DFT results

Calculations on triclinic Ni₂Cu₃Zn₂ (No. 2) with DFT-r2SCAN yield an elastic modulus c24 of 10.3 GPa, an elastic modulus c25 of 9.2 GPa, an elastic modulus c26 of -35.6 GPa, an elastic modulus c34 of -20.1 GPa, an elastic modulus c35 of 18.2 GPa and an elastic modulus c36 of 18.6 GPa. Calculations on Rb3IO5 (Cmcm) with DFT-r2SCAN yield an I-site Vzz of -4.42 ×10²¹ V/m², an EFG asymmetry parameter η at the I site of 0.62, a magnitude of the I quadrupole coupling constant of 73.6 MHz and a highest-frequency I NQR line of 20.7 MHz. Calculations on tetragonal CaRhZnGa₂ (No. 119) with DFT-r2SCAN yield a magnitude of the Ga quadrupole coupling constant of 16.8 MHz and a highest-frequency Ga NQR line of 8.96 MHz. Calculations on tetragonal Nb₂Co₂AlBi (No. 122) with DFT-r2SCAN yield a calculated lowest direct energy gap with spin–orbit effects of 1.00 eV. Calculations on tetragonal Sr₂La₄Mg₂RuO₁₂ (No. 139) with DFT-r2SCAN yield a Bader partial charge averaged over Sr sites of 1.58 e, a Bader partial charge averaged over La sites of 2.10 e, a Bader partial charge averaged over Mg sites of 1.74 e, a Bader partial charge averaged over Ru sites of 1.81 e and a Bader partial charge averaged over O sites of -1.40 e. With r2SCAN+rVV10, we obtain for InRuI6 (C2) a m(Ru) of 0.73 Bohr magnetons. Calculations on VMo2 (Cmcm) with DFT-r2SCAN yield a V-site Vzz of 0.12 ×10²¹ V/m², an EFG asymmetry parameter η at the V site of 0.44, a magnitude of the V quadrupole coupling constant of 0.157 MHz and a highest-frequency V NQR line of 0.033 MHz. With DFT-r2SCAN, we obtain for tetragonal Ti₃Pt₄Bi₂Sb₂ (No. 121) a bulk modulus K of 124 GPa. Calculations on orthorhombic K₂LiCuH₄ (No. 70) with DFT-r2SCAN yield an average volume per atom of 15.9 Å^3/atom. Calculations on Sc6CS5 (C2/m) with DFT-r2SCAN yield an imaginary part of the dielectric constant due to interband transitions at 3 eV of 4.1 and an imaginary part of the dielectric constant due to interband transitions at 5 eV of 8.3. Calculations on hexagonal Ba₅Ga₂Al₃Ge (No. 187) with DFT-r2SCAN yield a spectral position of the reflectivity minimum of 500 nm and a dip reflectance of 44 %. With r2SCAN+rVV10, we obtain for monoclinic GaC₄N₂H₄Cl₃ (No. 15) an average volume of gallium atoms by Bader partitioning of 9.6 Å3, an average volume of carbon atoms by Bader partitioning of 9.7 Å3, an average volume of nitrogen atoms by Bader partitioning of 12.8 Å3, an average volume of hydrogen atoms by Bader partitioning of 5.7 Å3 and an average volume of chlorine atoms by Bader partitioning of 32.7 Å3.